Simulation summary

Q: What does DFT-r2SCAN give for a Zn atom (bonded to 4 O; 2.93 Å from the defect) at interstitial H (charge +1; as a hydroxyl; nearest metals Ga at 2.4 Å, Zn at 2.4 Å, Ga at 2.7 Å, Ga at 2.7 Å and Zn at 2.9 Å) in Ga-Zn-O in the amorphous phase (Ga:Zn at. ratio 1:1) (remark: such values missed their lab check; a learned potential made the glass; includes a lasting rearrangement of the glass)?
A: The quadrupole coupling C_Q of ⁶⁷Zn is 21.0 MHz and the field-gradient asymmetry η is 0.50.

Q: What does DFT-r2SCAN give for a Zn atom (bonded to 5 O; 3.15 Å from the defect) at interstitial H (charge +1; as a hydroxyl; nearest metals Zn at 2.5 Å, Ga at 2.5 Å, Zn at 2.6 Å, Zn at 2.9 Å and Zn at 3.1 Å) in Ga-Zn-O in the amorphous phase (Ga:Zn at. ratio 1:2) (remark: such values missed their lab check; a learned potential made the glass)?
A: The quadrupole coupling C_Q of ⁶⁷Zn is 16.6 MHz and the field-gradient asymmetry η is 0.28.